First-principles data

Mg2Ir2In [Immm, #71]
functional: r²SCAN
imaginary part of the interband dielectric function at 0.5 eV: 24
imaginary part of the interband dielectric function at 0.75 eV: 18
imaginary part of the interband dielectric function at 1 eV: 19
imaginary part of the interband dielectric function at 1.25 eV: 25
imaginary part of the interband dielectric function at 1.5 eV: 27
imaginary part of the interband dielectric function at 2 eV: 20

Mg2Zr2Zn15 [R-3m, #166]
functional: r²SCAN
imaginary part of the interband dielectric function at 0.5 eV: 57
imaginary part of the interband dielectric function at 0.75 eV: 45
imaginary part of the interband dielectric function at 1 eV: 35
imaginary part of the interband dielectric function at 1.25 eV: 33
imaginary part of the interband dielectric function at 1.5 eV: 31
imaginary part of the interband dielectric function at 2 eV: 28

NaRh6Si4 [P-6m2, #187]
functional: r²SCAN
imaginary part of the interband dielectric function at 3 eV: 12
imaginary part of the interband dielectric function at 5 eV: 8.1

ZrTi2Ni4P4 [Pm, #6]
functional: r²SCAN
imaginary part of the interband dielectric function at 0.5 eV: 30
imaginary part of the interband dielectric function at 0.75 eV: 37
imaginary part of the interband dielectric function at 1 eV: 37
imaginary part of the interband dielectric function at 1.25 eV: 28
imaginary part of the interband dielectric function at 1.5 eV: 28
imaginary part of the interband dielectric function at 2 eV: 21